With r²SCAN+rVV10, we obtain for one Kr atom in densified vitreous SiO2 (at one cell's bottleneck, in a ring of 9 Si and 9 O atoms, centred 1.43 Å from the nearest atom of the undisturbed glass, closest contact Kr to O 2.59 Å, at the transition state) (remark: the glass is a bond-switching model) an ω_harm of the guest (highest mode, fixed host) of 240 cm-1 and a 2nd highest harmonic frequency from the guest-only partial Hessian of 130 cm-1.